Computed values

PET-OMat-S (machine-learned potential) gives B20 CoSi (under biaxial strain of +1% in the (001) plane) an atomic volume of 11.0 Å³ per atom.
DFT-LDA gives a sheet of In3GaSe3S (remark: doubtful) a d_min(S–first shell) of 2.322 Å.
SevenNet-0 (machine-learned potential) predicts that RbKAl2H8 (space group Cmmm, no. 65) (remark: doubtful) has a lowest optical phonon frequency at Γ (imaginary shown as negative) of 24.85 1/cm.
PET-OMat-S (machine-learned potential) gives MnFePt6 (space group P4/mmm, no. 123) an enthalpy of formation of -0.29 eV per atom.